Calculated properties

Formula; Case; Functional; Intrinsic atomic orbital charge on the central Ga [e]; Intrinsic atomic orbital charge on the leaving Sb [e]
second saddle point along the reaction coordinate for Ga–Sb cleavage by OH⁻ in water (GaSb modeled as a GaCl₂(H₂O)-SbH₂ cluster); "3 further explicit waters, etchant at 1 mol/L, hydrolysis; at this point: H transfer"; ωB97M-V/SMD//B3LYP-D4; 1.06; -0.22